Simulation summary

Within r2SCAN+rVV10, trigonal Zr<sub>2</sub>Se<sub>3</sub>Br (space group P-3m1, no. 164) is found to have a net magnetic moment μ of 0.00 μB per atom.

hexagonal tantalum tetraboride (TaB<sub>4</sub>) (space group P6<sub>3</sub>/mmc, no. 194) was studied in r²SCAN, where its net magnetic moment μ equals 0.00 μB per atom.

orthorhombic NiPt<sub>3</sub>O<sub>6</sub> (space group Cmmm, no. 65) was studied in r2SCAN+U, where its net magnetic moment μ equals 0.00 μB per atom.

Within r2SCAN+rVV10, monoclinic Ag<sub>2</sub>HgO<sub>2</sub> (space group C2/m, no. 12) is found to have a net magnetic moment μ of 0.00 μB per atom.